Simulation summary

When a Ga atom (bonded to 4 O; 3.51 Å from the defect) at interstitial H (charge +1; as a hydroxyl; nearest metals Ga at 2.5 Å, Zn at 2.5 Å, Zn at 2.5 Å, Zn at 2.6 Å and Ga at 3.0 Å) in amorphous InGaZnO4 is calculated with LAK on r²SCAN geometries (remark: such values missed their lab check; a learned potential made the glass), the C_Q(⁷¹Ga) is 9.5 MHz.
When a Ga atom (bonded to 4 O; 3.50 Å from the defect) at interstitial H (charge -1; as H on metal; nearest metals Ga at 1.5 Å, Ga at 2.9 Å, Ga at 2.9 Å, Ga at 3.0 Å and Ga at 3.3 Å) in amorphous Ga2O3 is calculated with LAK on r²SCAN geometries (remark: such values missed their lab check; a learned potential made the glass; usually not the lowest form at this charge; the sign means little, as η is near 1), the C_Q(⁷¹Ga) is 13.1 MHz.